DFT results

Task: estimate the PBEsol result for SnZnSeTe (R3m) (remark: doubtful).
Answer: cell parameter along the c axis 20.73 Å

Task: estimate the SevenNet-l3i5 (machine-learned potential) result for ScAlO3 (R-3) (remark: without LO-TO splitting).
Answer: highest Γ-point phonon frequency 669 cm^-1

Q: What does revPBE give for a (010)-oriented GeSi3 surface (Imm2) (19.2 Å layer with hydrogen surface passivation)?
A: The electron affinity χ is 3.8 eV.

Q: What does PBEsol give for a (10-11)-oriented Ni3Au2 surface (R-3m) (film thickness 7.0 Å)?
A: The magnetization M is 0.4 μB per atom.